Calculated properties

SnI2·2H2O (space group I-4m2); rev-vdW-DF2; formation energy from the elements: -0.8 eV atom⁻¹
Hf2Se (space group P-3m1); DFT-r2SCAN; formation energy from the elements: -0.9 eV atom⁻¹
Hg3Ga2Te5Br2 (space group Amm2); r2SCAN+rVV10; formation energy from the elements: -0.4 eV atom⁻¹
perovskite NaMoO3; r2SCAN+rVV10; formation energy from the elements: -2.2 eV atom⁻¹
PbSnS2 (space group R3m); r2SCAN+rVV10; formation energy from the elements: -0.5 eV atom⁻¹
Cs3PdH3 (space group P4/mmm); DFT-r2SCAN; formation energy from the elements: -0.3 eV atom⁻¹
Bi2Sb4Te3 (space group P-3m1), ISPIN = 1; DFT-r2SCAN; formation energy from the elements: -0.1 eV atom⁻¹
rutile-type ZrO2; DFT-r2SCAN; formation energy from the elements: -3.7 eV atom⁻¹ [experiment: ZrO2 (monoclinic, P21/c): formation enthalpy -1080 kJ/mol (298 K)]
Ba2OsN4 (space group P21/m); DFT-r2SCAN; formation energy from the elements: -0.7 eV atom⁻¹
Li5OBr3 (space group Immm); DFT-r2SCAN; formation energy from the elements: -1.8 eV atom⁻¹
RbTaMoO6 (space group P41); DFT-r2SCAN; formation energy from the elements: -2.6 eV atom⁻¹
KBCl4 (space group I41/a); r2SCAN+rVV10; formation energy from the elements: -1.6 eV atom⁻¹
Ga2AlSe3Br2 (space group P-3m1); r2SCAN+D4; formation energy from the elements: -0.9 eV atom⁻¹
Nb4Mo3Pd (space group Im-3m); r2SCAN+rVV10; formation energy from the elements: -0.1 eV atom⁻¹
SrZnSn2O6 (space group R3); DFT-r2SCAN; formation energy from the elements: -2.0 eV atom⁻¹
Cs2HgO2 (space group I4/mmm); DFT-r2SCAN; formation energy from the elements: -1.2 eV atom⁻¹
Ta2NbN3S3 (space group P-1); DFT-r2SCAN; formation energy from the elements: -1.1 eV atom⁻¹
PdSO3 (space group P21/m); optB86b-vdW; formation energy from the elements: -0.9 eV atom⁻¹
2H-SiC; r2SCAN+rVV10; formation energy from the elements: -0.3 eV atom⁻¹ [experiment: SiC (cubic, F-43m): formation enthalpy -66.9 kJ/mol, or -0.347 eV/atom (298 K)]
CdBeSi2O6 (space group C222); DFT-r2SCAN; formation energy from the elements: -2.6 eV atom⁻¹
ThTc3C (space group Pm-3m); DFT-PBEsol; formation energy from the elements: -0.1 eV atom⁻¹
NbPtSn (space group F-43m); DFT-PBE; formation energy from the elements: -0.3 eV atom⁻¹
Hg3OCl (space group P-1); r2SCAN+rVV10; formation energy from the elements: -0.4 eV atom⁻¹
Cu4TiTe4 (space group I-42m); DFT-r2SCAN; formation energy from the elements: -0.4 eV atom⁻¹
SrRuZnH6 (space group R3m); DFT-r2SCAN; formation energy from the elements: -0.3 eV atom⁻¹
K3VS4 (space group Pnma); r2SCAN+rVV10; formation energy from the elements: -1.4 eV atom⁻¹
NbNiGa (space group F-43m); r2SCAN+rVV10; formation energy from the elements: -0.4 eV atom⁻¹
WSiO4 (space group C2/m); DFT-PBEsol; formation energy from the elements: -2.4 eV atom⁻¹
CdAlCl4 (space group P-1); r2SCAN+rVV10; formation energy from the elements: -1.6 eV atom⁻¹
Li4Zn3Ga (space group P-4m2); DFT-r2SCAN; formation energy from the elements: -0.3 eV atom⁻¹
RbGeCl3 (space group P-3m1); r2SCAN+rVV10; formation energy from the elements: -1.5 eV atom⁻¹
LiCuCO3 (space group Cmcm); r2SCAN+rVV10; formation energy from the elements: -1.5 eV atom⁻¹